* WMoS2Te2 (space group Cm): PBE+D3(BJ) mean layer spacing 6.392 Å
* WSSe (space group Cm): PBE+D3(BJ) mean layer spacing 6.248 Å